DFT results

compound & space group & system & method & remark & result \\
\hline
niobium trialuminide (NbAl$_{3}$) & I4/mmm, no. 139 & D0₂₂-type, [110] shear on (001), only the resolved shear stress nonzero & RPBE & past the first instability in r2SCAN & shear stress (true) at 21% applied shear strain 15.6 GPa; shear stress (true) at 24.5% applied shear strain 15.9 GPa; shear stress (true) at 28% applied shear strain 15.6 GPa; shear stress (true) at 31.5% applied shear strain 15.3 GPa \\
palladium monosilicide (PdSi) & Pnma, no. 62 & MnP structure with b < a < c, sheared on the (001) plane in the [010] direction, remaining stresses relaxed to zero & RPBE & past the first instability in r2SCAN & shear stress (true) at 17.5% applied shear strain 6.58 GPa; shear stress (true) at 21% applied shear strain 6.88 GPa; shear stress (true) at 24.5% applied shear strain 7.33 GPa; shear stress (true) at 25.8% applied shear strain 7.43 GPa; shear stress (true) at 28% applied shear strain 7.25 GPa; shear stress (true) at 31.5% applied shear strain 0.55 GPa \\
Cu$_{3}$Sn & Pmmn, no. 59 & D0a, b < c < a, (010)[001] shear, other stress components relaxed & PBEsol & - & shear stress (true) at 13.1% applied shear strain 4.74 GPa; shear stress (true) at 14% applied shear strain 4.50 GPa \\
titanium aluminide (TiAl) & P4/mmm, no. 123 & L1₀, (001)[100] shear, other stresses relaxed & PBEsol & - & shear stress (true) at 1.4% applied shear strain 1.68 GPa; shear stress (true) at 3.5% applied shear strain 4.17 GPa; shear stress (true) at 7% applied shear strain 8.09 GPa; shear stress (true) at 10.5% applied shear strain 11.5 GPa; shear stress (true) at 14% applied shear strain 14.1 GPa; shear stress (true) at 17.5% applied shear strain 15.8 GPa \\
pentamolybdenum trisilicide (Mo$_{5}$Si$_{3}$) & I4/mcm, no. 140 & W$_{5}$Si$_{3}$-type, (110)[001] shear, other stress components relaxed & PBEsol & - & shear stress (true) at 1.4% applied shear strain 1.59 GPa; shear stress (true) at 3.5% applied shear strain 3.93 GPa; shear stress (true) at 7% applied shear strain 7.65 GPa; shear stress (true) at 10.5% applied shear strain 11.0 GPa; shear stress (true) at 14% applied shear strain 13.8 GPa; shear stress (true) at 17.5% applied shear strain 15.9 GPa \\
trimolybdenum silicide (Mo$_{3}$Si) & Pm$\bar{3}$n, no. 223 & Cr$_{3}$Si-type, (011)[100] shear, other stress components relaxed & PBEsol & past the first instability in r2SCAN & shear stress (true) at 28% applied shear strain 23.5 GPa; shear stress (true) at 31.5% applied shear strain 23.4 GPa; shear stress (true) at 35% applied shear strain 22.4 GPa \\
NbC & Fm-3m & in shear on (110) along [1-10], other stresses relaxed & PBEsol & past the first instability in r2SCAN & shear stress (true) at 10.5% applied shear strain 27.9 GPa; shear stress (true) at 14% applied shear strain 33.9 GPa; shear stress (true) at 17.5% applied shear strain 37.6 GPa; shear stress (true) at 21% applied shear strain 38.9 GPa; shear stress (true) at 24.5% applied shear strain 38.0 GPa \\
Rh2Si & Pnma & Co2Si-type structure, axes b < a < c, in shear on (101) along [010], other stresses relaxed & PBEsol & - & shear stress (true) at 15.8% applied shear strain 11.8 GPa; shear stress (true) at 17.5% applied shear strain 11.4 GPa \\
tantalum (Ta) & Im$\bar{3}$m, no. 229 & pure shear stress on the (123) plane in the [$\bar{1}$$\bar{1}$1] direction & RPBE & - & shear stress (true) at 1.4% applied shear strain 0.73 GPa; shear stress (true) at 3.5% applied shear strain 1.85 GPa; shear stress (true) at 7% applied shear strain 3.59 GPa; shear stress (true) at 10.5% applied shear strain 4.89 GPa; shear stress (true) at 14% applied shear strain 5.53 GPa \\
palladium silicide (Pd$_{2}$Si) & P$\bar{6}$2m, no. 189 & Fe$_{2}$P-type, (11$\bar{2}$0)[0001] shear, other stress components relaxed & PBEsol & - & shear stress (true) at 1.4% applied shear strain 1.53 GPa; shear stress (true) at 3.5% applied shear strain 3.78 GPa; shear stress (true) at 7% applied shear strain 7.34 GPa; shear stress (true) at 10.5% applied shear strain 10.4 GPa; shear stress (true) at 12.2% applied shear strain 11.4 GPa; shear stress (true) at 14% applied shear strain 12.3 GPa \\
ruthenium (Ru) & P6$_{3}$/mmc, no. 194 & pure shear stress on the (0001) plane in the [2$\bar{1}$$\bar{1}$0] direction & RPBE & past the first instability in r2SCAN & shear stress (true) at 10.5% applied shear strain 15.4 GPa; shear stress (true) at 14% applied shear strain 17.3 GPa; shear stress (true) at 15.8% applied shear strain 17.6 GPa; shear stress (true) at 17.5% applied shear strain 17.4 GPa; shear stress (true) at 18.4% applied shear strain 17.0 GPa; shear stress (true) at 19.2% applied shear strain 16.6 GPa \\
zinc selenide (ZnSe) & F$\bar{4}$3m, no. 216 & pure shear stress on the (111) plane in the [11$\bar{2}$] direction & PBEsol & - & shear stress (true) at 1.4% applied shear strain 0.29 GPa; shear stress (true) at 3.5% applied shear strain 0.73 GPa; shear stress (true) at 7% applied shear strain 1.36 GPa; shear stress (true) at 10.5% applied shear strain 1.91 GPa; shear stress (true) at 14% applied shear strain 2.37 GPa; shear stress (true) at 17.5% applied shear strain 2.75 GPa \\
ruthenium(IV) oxide (RuO$_{2}$) & P4$_{2}$/mnm, no. 136 & rutile-type, (010)[001] shear, all other stress components relaxed & r2SCAN & run without spin, though a magnetic state lies lower at the highest stress; past the first instability in r2SCAN & shear stress (true) at 26.2% applied shear strain 28.4 GPa; shear stress (true) at 27.1% applied shear strain 28.7 GPa \\